DFT results

With RPBE, we obtain for a single Ti adatom at a B step (with a triangular microfacet) of Pd(111) (remark: the adatom is metastable, as it's lower once it enters or rearranges the surface; the slab's magnetism may be an artefact) an energy at the step's foot relative to the terrace of -0.926 eV.